DFT results

| Formula | Symmetry | Functional | N(E) within ~0.4 eV of E$_{F}$ [states/eV per atom] |
|---|---|---|---|
| Ca$_{3}$Sn$_{5}$ | Cmcm | HISS | 0.309 |